DFT results

* Pt3PdGe4 [Pm]: PET-OMat-S (machine-learned potential) formation enthalpy -0.47 eV atom⁻¹